Computed values

Task: estimate the r²SCAN+rVV10 result for a single Ir adatom on a pseudomorphic Cu monolayer on Ir(111) (remark: it's partly embedded in the top layer; the added element's arrangement is assumed).
Answer: height above the clean surface's outermost atom (at its lowest site) 0.28 Å and magnitude of its Hirshfeld spin moment (at its lowest site) 0.00 μB